First-principles data

Br$_3$ClSn (Cc) (keeping the PtClBr$_3$ lattice) was studied in r²SCAN+D3(BJ), where its mean distance to the nearest neighbour equals 2.486 Å and its mean distance from the Sn site to its 6 nearest neighbours equals 2.598 Å.
Within r²SCAN, GeMgO$_6$Sc$_2$ (R3) (keeping the MgSc$_2$SnO$_6$ lattice) is found to have a mean distance to the nearest neighbour of 1.995 Å and a mean distance from the Ge site to its 6 nearest neighbours of 1.957 Å.
Within r²SCAN, alpha-Ta2C (P-3m1) (+2.4% shear strain between [11-20] and [1-100]) is found to have a mean distance to the nearest neighbour of 2.174 Å, a shortest distance from C to its first shell of neighbours of 2.174 Å and a longest distance from C to its first shell of neighbours of 2.205 Å.
Within r²SCAN, anti-CdCl2-type CY$_2$ (strained +1.5% in shear between [11$\bar{2}$0] and [1$\bar{1}$00]) is found to have a mean distance to the nearest neighbour of 2.476 Å, a shortest distance from C to its first shell of neighbours of 2.476 Å and a longest distance from C to its first shell of neighbours of 2.496 Å.